amorphous Ga-Zn-O with Ga:Zn = 1:5, Zn atom (bonded to 4 O; 2.47 Å from the defect) at an O vacancy with one H 2.5 Å away (charge -1; as H on metal; the missing O was bonded to 1 Ga and 3 Zn; the metals nearest to the vacant site are Ga at 1.6 Å, Zn at 1.6 Å, Zn at 1.7 Å, Zn at 2.5 Å and Ga at 3.2 Å) by r2SCAN (remark: not checked against measurements; a learned potential made the glass; metals trap two of the electrons, and in HSE06 such forms are almost never as stable as charge +1; without the cell's charged background, about 0.2 eV higher per unit of positive charge; with the core hole its sign may differ) → initial-state contribution to the Zn 1s binding energy shift from the average over Zn atoms in the defect-free film 0.33 eV, initial-state Zn 1s core-level shift (CLS) from the same atom's binding energy in the pristine structure 0.07 eV
amorphous In-Ga-Zn oxide (In:Ga:Zn = 1:1:4), Zn atom (bonded to 4 O and 1 H; to 5 O without the defect; 1.69 Å from the defect) at an O vacancy holding one H (charge -1; as H on metal; the missing O was bonded to 1 Ga and 2 Zn; nearest metals Ga at 1.6 Å, Zn at 1.7 Å, Zn at 2.3 Å, Zn at 3.1 Å and Zn at 3.2 Å) by r2SCAN (remark: not checked against measurements; a learned potential made the glass; metals trap two of the electrons, and in HSE06 such forms are almost never as stable as charge +1; without the cell's charged background, about 0.2 eV higher per unit of positive charge; with the core hole its sign may differ) → initial-state contribution to the Zn 1s binding energy shift from the average over Zn atoms in the defect-free film 0.43 eV, initial-state Zn 1s core-level shift (CLS) from the same atom's binding energy in the pristine structure 0.29 eV